[r²SCAN+rVV10] Y₂Te₃ (P2₁/m): VB1–VB2 splitting = 0.01 eV
[r2SCAN meta-GGA] PrAlO₃ (Pm3̄m): VB1–VB2 splitting = 0.00 eV
[r2SCAN meta-GGA] RaBeSiO₄ (Cm): VB1–VB2 splitting = 0.04 eV
[r2SCAN meta-GGA] SrCu2F8 (I422): VB1–VB2 splitting = 0.04 eV
[r2SCAN meta-GGA] NaNbSe₂ (P6₃/mmc): VB1–VB2 splitting = 0.52 eV
[r2SCAN meta-GGA] In₂Nb₃Cl₉ (C2/m): VB1–VB2 splitting = 0.94 eV
[r2SCAN meta-GGA] Na₃Ag(NO₃)₄ (R32): VB1–VB2 splitting = 0.00 eV
[r2SCAN meta-GGA] Y₂Cu₂O₂TeSe (P4mm): VB1–VB2 splitting = 0.00 eV
[r²SCAN+rVV10] C4H5N5O4 (Pc): VB1–VB2 splitting = 0.03 eV
[r²SCAN+rVV10] Ag2MgSnTe4 (I-42m): VB1–VB2 splitting = 0.00 eV
[r2SCAN meta-GGA] KAgZrSeS₂ (P2₁/m): VB1–VB2 splitting = 0.62 eV
[r2SCAN meta-GGA] Li₄CaN₂ (I4₁/amd): VB1–VB2 splitting = 0.09 eV
[r²SCAN+rVV10] BS₂F₃ (C2/c): VB1–VB2 splitting = 0.01 eV
[r2SCAN meta-GGA] Na₃LaEr₂S₆ (C2/m): VB1–VB2 splitting = 0.00 eV
[r2SCAN meta-GGA] RbScO₂ (P6₃/mmc): VB1–VB2 splitting = 0.00 eV
[r²SCAN+rVV10] NaZnScCl₆ (P3̄1c): VB1–VB2 splitting = 0.00 eV
[r2SCAN meta-GGA] Sr2LaBiO6 (R-3): VB1–VB2 splitting = 0.00 eV
[r2SCAN meta-GGA] La₂W₂O₉ (P1̄): VB1–VB2 splitting = 0.13 eV
[r²SCAN+rVV10] NBrCl (P1̄): VB1–VB2 splitting = 0.77 eV
[r2SCAN meta-GGA] Pb₂TiF₈ (C2/m): VB1–VB2 splitting = 0.32 eV
[r²SCAN+rVV10] BaSmCuSe₂S (Cmcm): VB1–VB2 splitting = 0.03 eV
[r2SCAN meta-GGA] KPbVO₄ (Pnma): VB1–VB2 splitting = 0.00 eV
[r²SCAN+rVV10] Rb₃Nb₂AsSe₁₁ (Cc): VB1–VB2 splitting = 0.00 eV
[r2SCAN meta-GGA] K2NpTa3O12 (R-3m): VB1–VB2 splitting = 0.02 eV
[r²SCAN+rVV10] C₉H₁₃NO₃S₂ (Pmn2₁): VB1–VB2 splitting = 0.00 eV
[r²SCAN+rVV10] PrH₂Br (R3̄m): VB1–VB2 splitting = 1.45 eV
[r²SCAN+rVV10] NaCuI₂Br₆ (P1̄): VB1–VB2 splitting = 0.16 eV
[r²SCAN+rVV10] SnGeTe2 (R3m): VB1–VB2 splitting = 1.25 eV
[r2SCAN meta-GGA] TlIrP2S7 (C2): VB1–VB2 splitting = 0.11 eV
[r²SCAN+rVV10] YZnInTe₃ (P2₁/m): VB1–VB2 splitting = 0.18 eV
[r²SCAN+rVV10] Ba₂H₂O (Ibam): VB1–VB2 splitting = 0.06 eV
[r2SCAN meta-GGA] AcHgIO₆ (P312): VB1–VB2 splitting = 0.00 eV